* reaction Si2H6* + F* → SiH3SiH2* + HF* on Ru/Si-terminated CsCl-type RuSi(110): optB88-vdW//rev-vdW-DF2 (remark: the same calculation in rev-vdW-DF2 missed its lab check; an adsorbate has partly split) activation barrier from the separately adsorbed reactants 1.50 eV
* Li-Rh compound LiRh3 (Imm2, No. 44), r2SCAN structure, axes a < c < b: HSE06 + Boltzmann transport with a constant mean free path (remark: the same calculation in r2SCAN missed its lab check; so anisotropic that a polycrystal's value can lie far from the mean) apparent carrier density from the size of the mean Hall coefficient at 295 K 6.94 ×10²² cm⁻³, Hall mobility at 295 K per nm of mean free path 1.36 cm²/(V s)
* freestanding (110)-oriented tetragonal HfO2 (P42/nmc) thin film with a thickness of 6 cation layers, indexed on a 3.6 × 3.6 × 5.2 Å cell, with 1 HCl taken up on each face per 26 Å² cell: one-shot HSE06 on r²SCAN+rVV10 orbitals and geometries (remark: not checked against measurements) energy of the crystal that it was cut from relative to the bulk monoclinic (P21/c) phase 155.5 meV per cation
* methylated a-SiO2 (SiOCH model) with 2.8 Si-CH3 and 1.4 OH per nm², reaction BuSH → SBu* + H* (by S-H scission, opening one of the surface's Si-O bonds; BuSH = butanethiol), 1.45 nm² cell: HSE06-D3(BJ)//r²SCAN+rVV10 (remark: r2SCAN+rVV10 missed its lab check on barriers; one patch of a glass that a learned potential made; the slab may have a lower form) activation barrier (from the adsorbed state) 1.46 eV, transition-state energy (relative to the separated reactants) 0.58 eV
* bare TiN(100), reaction HfCpCl3 → Hf(C5H5)Cl2* + Cl* (HfCpCl3 = trichloro(cyclopentadienyl)hafnium), 1.16 nm² cell, gas at 10 Pa: transition-state theory on r²SCAN+rVV10 (remark: this method missed its lab check on sticking probabilities; the product can fall back, so it assumes a further step that takes 1 s) log10 of the net rate per site in s⁻¹, ignoring competing reactions (150 °C) -0.9, log10 of the net rate per site in s⁻¹, ignoring competing reactions (250 °C) -0.5, log10 of the net rate per site in s⁻¹, ignoring competing reactions (350 °C) -0.3, log10 of the net rate per site in s⁻¹, ignoring competing reactions (450 °C) -0.1
* amorphous ternary oxide containing indium and gallium in a mole ratio of 1 to 1, Ga atom (bonded to 5 O; 3.51 Å from the defect) at an O vacancy (charge 0; the missing O was bonded to 3 In and 1 Ga; nearest metals Ga at 1.7 Å, In at 2.0 Å, In at 2.5 Å, In at 2.7 Å and In at 3.2 Å): r2SCAN (remark: such values missed their lab check; a learned potential made the glass; it may ionize in a larger cell) quadrupole coupling C_Q of ⁷¹Ga 18.0 MHz, field-gradient asymmetry η 0.79
* oxygen vacancy, low-density amorphous InGaZnO4, 4.75 g/cc, 168-atom sample no. 5: r2SCAN (remark: a learned potential made the glass; not checked against measurements; corrected for the glass's own relaxation) long-range migration barrier from the deepest site (charge +2) 1.26 eV
* amorphous Y2Si2O7, reaction Y-O + H2O → Y-OH + H-O of one molecule with one Y-O bond, at one 2.19 Å bond picked as typical, with the attacked Y bonded to 7 O, and the leaving O to 1 Si and 2 Y at angles of 108° and 141° to the bond: PBE0-D3(BJ) on r²SCAN+rVV10 geometries (remark: barely checked against measurements; a learned potential made the glass; other bonds change too; probably about 0.2 eV too low, to judge by coupled cluster on molecules; the search is unsure in glasses with a metal; the attacked bond doesn't fully break) transition-state energy (relative to the free gas and the empty glass) 0.67 eV, activation barrier (from the molecule's lowest state beside the bond) 0.35 eV
* CrB-type ScSi (Cmcm), r2SCAN structure, axes c < a < b: HSE06 + Boltzmann transport with a constant mean free path (remark: the same calculation in r2SCAN missed its lab check; so anisotropic that a polycrystal's value can lie far from the mean) apparent carrier density from the size of the mean Hall coefficient at 295 K 5.20 ×10²² cm⁻³, Hall mobility at 295 K per nm of mean free path 0.809 cm²/(V s)
* beta-Si3N4 (P63/m, No. 176), nitrogen-on-silicon antisite defect, charge +2, spin 1/2, about Cs symmetry, nucleus: Si with 4 N at 1.72 to 1.73 Å, 1.72 Å from the atom with the most spin, the lower in isotropic coupling's size of 2 such: HSE06 (remark: the isotropic part lacks core polarization) principal ²⁹Si hyperfine value (smallest in size) 29.2 MHz, principal ²⁹Si hyperfine value (middle in size) 30.4 MHz, principal ²⁹Si hyperfine value (largest in size) 31.9 MHz
* gas-phase reaction Ta(NEt)I3 → Ta(NEt)I2 + I: ωB97M-V//PBE0-D3(BJ) in PySCF bond dissociation enthalpy at 298 K 309.0 kJ/mol
* Gd-doped polar orthorhombic ZrO2 (Pca2₁) with Gd on 6.25% of cation sites and charge-compensating vacancies on 1.56% of O sites, (001) film at 0% biaxial strain, one quasi-random Zr30Gd2O63 cell, uniform polarization reversal through the tetragonal structure: r²SCAN+rVV10 (remark: this method missed its lab check; real films switch at far lower fields) intrinsic coercive field from the path's steepest slope (forward) 5.8 MV/cm, intrinsic coercive field from the path's steepest slope (backward) 4.4 MV/cm
* reaction of H2O with In(OH)2(NH2)(H2O) in water to give NH3 and In(OH)3(H2O), undissociated molecules at 1 mol/L in pure water, no explicit solvent: DLPNO-CCSD(T)/CBS//B3LYP-D4 plus ωB97M-V/SMD solvation (remark: checked against only a few measurements) Gibbs energy of reaction at 25 °C 34.4 kJ/mol
* amorphous 1:3:2 indium-gallium-zinc oxide, O atom (bonded to 2 Ga and 1 Zn; 3.07 Å from the defect) at an O vacancy holding one H (charge -1; as H on metal; the missing O was bonded to 2 Ga and 1 Zn; nearest metals Zn at 1.9 Å, Ga at 2.0 Å, Ga at 2.7 Å, Ga at 3.2 Å and In at 3.4 Å): HSE06 on r²SCAN geometries (remark: such values missed their lab check; a learned potential made the glass; metals trap two of the electrons, and in HSE06 such forms are almost never as stable as charge +1) quadrupole coupling C_Q of ¹⁷O 5.01 MHz
* amorphous 3:1:2 indium-gallium-zinc oxide, In atom (bonded to 5 O; 3.59 Å from the defect) at interstitial H (charge -1; as H on metal; nearest metals In at 1.7 Å, Zn at 2.4 Å, Zn at 2.4 Å, Zn at 2.5 Å and In at 2.8 Å): HSE06 on r²SCAN geometries (remark: such values missed their lab check, which had only other elements; a learned potential made the glass; usually not the lowest form at this charge) quadrupole coupling C_Q of ¹¹⁵In -263 MHz
* aqueous cleavage of the Si-O bond of Si(OH)2-O in the ring Si(OH)2O(Si(OH)2O) (a cluster model of strained SiO2) by OH⁻, 3 further explicit waters, etchant at 1 mol/L, an alternative to the lowest path found, associative path: ωB97M-V/C-PCM//B3LYP-D4 (remark: this method missed its lab check) Gibbs energy barrier at 25 °C (largest rise from the reactants or any minimum reached first) 57.7 kJ/mol